formula & space group & system & theory & remark & result \\
\hline
TaP & I4$_1$md & freestanding [110]-oriented nanowire, 0.41 nm in diameter,, 4 atoms per repeat, as Ta2P2 & RPBE on rescaled r2SCAN geometries & - & density of states at the Fermi level 0.466 states/(eV atom) \\
aqueous conversion of [Ga(C3H6NO3)(H2O)4]²⁺ (octahedral, singlet, ligand bound by 1 amine N and 1 carboxyl O, protonated at alcohol O) to [Ga(C3H7NO3)(OH)(H2O)4]²⁺ (octahedral, singlet, ligand bound by 1 carboxyl O, protonated at alcohol O and amine N) & - & balanced by liquid water; ligand, in any protonation state: L-serinate & r2SCAN-D4/SMD//B3LYP-D4 with no outer waters & not checked against measurements & standard Gibbs energy change at 25 °C 6.2 kJ/mol \\
bare Ru(0001) & - & Si atom (in C3H9Si; bonded to 3 C, and to Ru of the surface) of the adsorbed product of the step SiMe3(NMe2) → SiMe3* + NMe2*, coverage 0.99 per nm² & r2SCAN on r2SCAN+rVV10 geometries & the product may have lower forms & Bader charge of Si (ground state) 2.22 e; Bader charge of Si (with the core hole, counting its charge) 1.28 e; adsorbate's gain of Bader electrons with the core hole (which overstates the charge transfer) 0.97 \\
NiCl$_2$(ads) → NiCl(ads) + Cl(ads) on Si-terminated NiSi$_2$(111) & - & - & harmonic transition-state theory on RPBE//rev-vdW-DF2 & it probably has a faster way to split & log10 of the forward rate constant in s⁻¹ (200 °C) 12.7; log10 of the forward rate constant in s⁻¹ (300 °C) 12.6; log10 of the forward rate constant in s⁻¹ (400 °C) 12.5; log10 of the backward rate constant in s⁻¹ (300 °C, per site at unit coverages) 4.4; log10 of the reaction probability per collision from the gas (300 °C) 0.0 \\
gaseous CaH⁺ & - & singlet, cation of: calcium monohydride & ωB97X-D3(BJ) & - & zero-point energy 0.096 eV; harmonic wavenumber 1547 cm-1 \\
reaction Si2H6* + Br* → SiH3SiH2* + HBr* on Si-terminated ZrSi2(021) (axes c < a < b) & - & - & RPBE//rev-vdW-DF2 & not checked against measurements; a pose with a barely broken bond is lower & reaction energy (each species adsorbed separately) 0.57 eV \\
glassy Ga$_2$O$_3$ & - & O atom (bonded to 2 Ga; 3.01 Å from the defect) at an O vacancy holding one H (charge +1; as H on metal; the missing O was bonded to 4 Ga; nearest metals Ga at 1.8 Å, Ga at 2.1 Å, Ga at 2.2 Å, Ga at 2.3 Å and Ga at 3.4 Å) & LAK on r2SCAN geometries & such values missed their lab check; a learned potential made the glass & quadrupole coupling C_Q of ¹⁷O -5.24 MHz \\
amorphous indium gallium zinc oxide with an atomic ratio of In:Ga:Zn = 4:1:1 & - & O atom (bonded to 4 In; to 3 In without the defect; 3.07 Å from the defect) at an O vacancy holding two H (charge 0; as two H on metals; the missing O was bonded to 2 In, 1 Ga and 1 Zn; nearest metals Ga at 2.0 Å, In at 2.4 Å, Zn at 2.4 Å, In at 2.5 Å and In at 3.2 Å) & DFT (r2SCAN) & not checked against measurements; a learned potential made the glass; with the core hole its sign may differ & initial-state O 1s binding-energy shift (relative to its element's mean in the defect-free film) -0.24 eV; initial-state O 1s binding-energy shift (relative to the same atom without the defect) -0.09 eV \\
gaseous SnH3(NH2) & - & name: amidotrihydridotin & binary-encounter-Bethe (BEB) theory on Hartree-Fock orbitals with an ωB97M-V threshold & not checked against measurements & total electron-impact ionization cross section at 70 eV 7.72 Å²; total electron-impact ionization cross section at 100 eV 7.29 Å²; total electron-impact ionization cross section at 200 eV 5.53 Å²; total electron-impact ionization cross section at 500 eV 3.13 Å²; total electron-impact ionization cross section at 1000 eV 1.87 Å² \\
tetragonal polymorph of ZrO$_2$ (P42/nmc) with titanium replacing 37.5% of the host cations & - & stress-free, one quasi-random Zr20Ti12O64 cell & DFT (LDA) & the same calculation in r2SCAN+rVV10 missed its lab check; the tetragonal cell is distorted, and is tetragonal only on average & energy relative to the monoclinic phase 52.5 meV per formula unit \\
Si_2O≡Si• center near the interface in model 2 of HfO$_2$/SiO$_2$ on Si(001) & - & 0.5 Å into the Si from interface 1, the upper (001) face of Si against SiO2, total charge 0, reaction: Si• + H2 → Si-H + H & HISS & one path at one site in one model; the released atom ends up bonded, not free; the same calculation in HSE06 missed its lab check & energy of the initial state relative to the neutral dangling bond alone and H2 in the gas -0.02 eV; energy of the transition state relative to the neutral dangling bond alone and H2 in the gas 1.01 eV; energy of the final state relative to the neutral dangling bond alone and H2 in the gas -1.14 eV; reaction energy from separated reactants to separated products 0.81 eV \\
SiO$_2$ on Si$_{0.75}$Ge$_{0.25}$(110) biaxially strained to the Si lattice constant & - & Si atom (bonded to 3 Si at 2.37 to 2.40 Å and 1 Ge at 2.39 Å; 2.5 Å into the Si0.75Ge0.25 from the interface) in a stack & r2SCAN ΔSCF on HSE06 geometries & atoms' shifts narrowly missed their lab check; one small model of the interface; the frozen core made Si's shifts 12% too large in test molecules & core-level Si 2p binding-energy shift (relative to the mean line inside the Si0.75Ge0.25) 0.13 eV \\
isolated neutral Sc–Pb diatomic system & - & lowest electronic state found, positive if the Pb end is positive & scalar-relativistic r2SCAN & - & dipole moment (0.7 Å apart) -2.62 D; dipole moment (0.8 Å apart) -2.62 D; dipole moment (0.9 Å apart) -2.84 D; dipole moment (1 Å apart) -3.48 D; dipole moment (1.1 Å apart) -4.20 D; dipole moment (1.2 Å apart) -6.75 D \\
amorphous TiO$_2$ with 4.1 OH per 100 Å² of surface & - & MoO2Cl2 adsorbed on a full inhibitor layer of butylphosphonic acid (bound by BuPO3H2 + OH* → PC4H10O3* + H2O; 3.4 per nm²), less one molecule per cell,, 1.46 nm² cell & r2SCAN+rVV10 & not checked against measurements; one patch of a glass that a learned potential made; the reference layer relaxed to a lower form & molecular adsorption energy (negative if bound) -0.88 eV \\
gaseous SiCl2Br2 & - & name: dibromodichlorosilane & B2GP-PLYP-D3(BJ)//ωB97X-D3(BJ) & - & vertical ionization energy 10.86 eV; adiabatic ionization energy 10.43 eV \\
sapphire (Al$_2$O$_3$) & - & Rh substituting for Al (Rh$_{\mathrm{Al}}$), net spin 2 μB at charge +2 and 1 μB at charge +1 & DD-r2SCAN & such values missed their lab check & emission width at 0 K (electron capture at charge +2) 0.71 eV \\
amorphous In-Zn-O with In:Zn = 1:1 & - & In atom (with a share of the trapped electrons; neighbours O at 2.13, 2.15 and 2.25 Å; nearest metal Zn at 2.82 Å; 5.15 Å from the defect) at an O vacancy holding one H (charge -1; as H on metal; the missing O was bonded to 2 In and 1 Zn; nearest metals In at 1.9 Å, Zn at 2.1 Å, In at 2.2 Å, In at 3.2 Å and Zn at 3.6 Å) & DFT (r2SCAN) & not checked against measurements; a learned potential made the glass; the structure isn't a minimum in HSE06; it may ionize in a larger cell; metals trap two of the electrons, and in HSE06 such forms are almost never as stable as charge +1; without the cell's charged background, about 0.2 eV higher per unit of positive charge; with the core hole its sign may differ & initial-state In 1s binding-energy shift (relative to its element's mean in the defect-free film) 0.12 eV; initial-state In 1s binding-energy shift (relative to the same atom without the defect) 0.09 eV \\
a shorted capacitor of polar (Pca21) Hf0.5Zr0.5O2 (001) between Mo(110) electrodes & - & 8 cation planes thick, ordered alloy, bcc Mo strained to fit the film, abrupt single-domain model, polarization counted from cubic fluorite, with 1/2 O added and 1/2 H added for each outermost cation at its top interface & r2SCAN+rVV10 & not checked against measurements & difference between the polarities in the two interfaces' mean electron barrier (polarized up minus down) -0.07 eV; energy difference between the polarities (polarized up minus down) -0.03 J/m²; voltage on the top electrode that makes both polarities equally stable (to first order) 0.03 V \\
polar orthorhombic (Pca21) ZrO2 with Si on 6.25% of the cation sites & - & clamped to the polar phase's (001) plane at +1% biaxial strain, in its own lowest orientation, one quasi-random Zr30Si2O64 cell & DFT (r2SCAN) & not checked against measurements; the best-oriented polar phase is strongly distorted & calculated band gap (counting any defect levels) 4.40 eV \\
P21/c HfO$_2$ with 3.12% of the cations replaced by Ca, charge-balanced by O vacancies at 1.56% site concentration & - & clamped to the polar phase's (001) plane at -1% biaxial strain, in its own lowest orientation, one quasi-random Hf31CaO63 cell & DFT (LDA) & not checked against measurements & energy relative to the polar Pca21 film -32.8 meV per formula unit \\
SrPdAs & P6$_3$/mmc & r2SCAN structure & r2SCAN+SOC + Boltzmann transport with a constant relaxation time & the same calculation in r2SCAN missed its lab check on Hall coefficients for a constant mean free path; so anisotropic that a polycrystal's value can lie far from the mean & ordinary weak-field Hall coefficient at 295 K (negative if electron-like) (field along a) 2.12 ×10⁻¹⁰ m³/C; ordinary weak-field Hall coefficient at 295 K (negative if electron-like) (field along c) 4.60 ×10⁻¹⁰ m³/C; ordinary weak-field Hall coefficient at 295 K (negative if electron-like) (averaged over directions) 2.94 ×10⁻¹⁰ m³/C \\
BH2OC(CF3)(CHC(CF3)(O)) adsorbed on Ir(211) & - & - & rev-vdW-DF2 & a bond is so stretched that an adsorbate may be little more than its pieces; some starts fell apart, so it may be short-lived & shortest bond from adsorbate B to surface Ir 2.08 Å; shortest bond from adsorbate H to surface Ir 1.64 Å; shortest bond from adsorbate C to surface Ir 2.11 Å; shortest bond from adsorbate O to surface Ir 2.06 Å; B-H bond length within the adsorbate 1.20 Å; B-O bond length within the adsorbate 1.37 Å \\
reaction Ni(CO)4* → Ni(CO)3* + CO* on Al/Ni-terminated NiAl(110) precovered with 6.4 CO per nm² & - & 0.94 nm² cell & r2SCAN+rVV10//rev-vdW-DF2 & the same calculation in rev-vdW-DF2 missed its lab check on clean surfaces' barriers; any barrier to entering the layer is left out & energy of the transition state relative to the gas-phase reactant -0.23 eV \\
shorted SrRuO$_3$(001)/BaTiO$_3$(001)/SrRuO$_3$(001) MFM stack (tetragonal P4mm ferroelectric, RuO$_2$ electrode termination) & - & 17 cation planes thick, ending in BaO, at -3% biaxial strain, cubic perovskite SrRuO3 strained to fit the film, abrupt single-domain model & PBEsol with a finer k-mesh on r2SCAN+rVV10 geometries & the same calculation in HSE06 missed its lab check; sensitive to the k-mesh; sensitive to spin; carriers spilled into the film in r2SCAN+rVV10, so barriers and fields reflect a pinned band edge, not the interface & electron barrier (interface that the polarization points away from) 0.99 eV; electron barrier (interface that the polarization points toward) -0.17 eV; hole barrier (interface that the polarization points away from) 0.88 eV; hole barrier (interface that the polarization points toward) 2.04 eV \\
intermediate in the aqueous oxidation of the Si-H bond of Si(GeH3)2(SiH3)-H (a cluster model of SiGe) by HO2⁻ & - & 3 further explicit waters, etchant at 1 mol/L, multistep oxidation; at this point: adduct & B3LYP-D4/C-PCM & - & Si-H distance (bond to the leaving group) 1.491 Å; Si-O distance (new bond) 1.877 Å; angle between the new bond and the bond to the leaving group 91 degrees \\
gaseous AsCl2(NCO)⁻ & - & doublet, anion of: dichloro(isocyanato)arsine & ωB97X-D3(BJ) & - & shortest As-Cl distance (center to ligand) 2.415 Å; longest As-Cl distance (center to ligand) 2.490 Å; As-N distance 1.852 Å; Cl-As-Cl angle 179 degrees; smallest Cl-As-N angle 89 degrees; largest Cl-As-N angle 90 degrees \\
zinc-blende SiC & - & Pd substituting for C (Pd$_{\mathrm{C}}$), charge +2, no free-carrier scattering, 1e20 defects/cm³ & PBEsol (partly with r2SCAN force constants) + T-matrix and Boltzmann transport & the same calculation in r2SCAN missed its lab check on dopants that give free carriers; the defect's scattering is probably a little low; from a small supercell, whose images affect the defect strongly & mean phonon-defect scattering rate from the force-constant change alone (2 THz) 0.28 ns⁻¹; mean phonon-defect scattering rate from the force-constant change alone (3 THz) 2.7 ns⁻¹; mean phonon-defect scattering rate from the force-constant change alone (4 THz) 240 ns⁻¹; mean phonon-defect scattering rate from the force-constant change alone (6 THz) 37 ns⁻¹; mean phonon-defect scattering rate from the force-constant change alone (8 THz) 110 ns⁻¹; mean phonon-defect scattering rate from the force-constant change alone (12 THz) 93 ns⁻¹ \\
fragmentation of surface-bound SiIN(C(CH$_3$)(NCH$_3$))(CH$_3$) into SiI and N,N'-dimethylacetamidinate (Me-amd) adsorbates on IrSi(011) with silicon termination (lattice constants b < a < c) & - & Me-amd: N,N'-dimethylacetamidinate & optB88-vdW//rev-vdW-DF2 & the same calculation in rev-vdW-DF2 missed its lab check & activation barrier from the adsorbed reactant 0.70 eV \\
Ni_6 on β-Mo$_2$N-structured tetragonal W$_2$N(001), bare surface & - & lowest form found, unreacted with the surface & RPBE & the same calculation in r2SCAN+rVV10 missed its lab check; rests on an intact structure that is metastable against reacting with the surface; the surface is metastable, as it has a lower form; the flat form isn't level & binding energy per atom against isolated adatoms (positive if bound) 0.06 eV; energy to detach one atom as an isolated adatom -0.12 eV; energy per atom relative to the bulk metal 0.17 eV; binding energy per atom against free atoms (positive if bound) 3.97 eV; energy to split into adsorbed clusters of 4 and 2 atoms 0.98 eV; energy to split into adsorbed clusters of 3 and 3 atoms 0.39 eV \\
Ta$_4$N$_3$ & I4/mmm & vacancy-assisted diffusion of substitutional Mo on Ta sites, an ordered alloy & DFT (r2SCAN) & - & Bader charge of Mo (in the lowest state) 0.89 e; magnetic moment of Mo (in the lowest state) 0.0 μB; relaxation volume (in the lowest state) -4.6 Å³; shortest Mo-N distance (in the lowest state) 2.21 Å \\
amorphous SiO$_2$ with 4.1 OH per 100 Å² of surface & - & bis(ethylcyclopentadienyl)ruthenium adsorbed on a full inhibitor layer of (dimethylamino)trimethylsilane (bound by SiMe3(NMe2) + H* → SiC3H9* + C2H7N; 2.8 per nm²), 1.45 nm² cell & optB88-vdW//r2SCAN+rVV10 & not checked against measurements; one patch of a glass that a learned potential made; the slab has a lower form & molecular adsorption energy (negative if bound) -0.87 eV \\
AlH(CH$_3$)$_2$Br* + ScBr$_2$* → AlH(CH$_3$)Br* + Sc(CH$_3$)Br$_2$* on Al$_3$Sc(111) (Al/Sc termination) & - & - & rev-vdW-DF2 & this method missed its lab check; the saddle is only one stage's, and another may be higher; DFT didn't follow the whole path & activation barrier from the separately adsorbed reactants 0.70 eV \\